{"compound": "Si: the Si(001) surface with 1 C, 3 O and 2 H added, structure 1b7bcd", "method": "PBEsol", "energy change from the start [eV]": -0.75}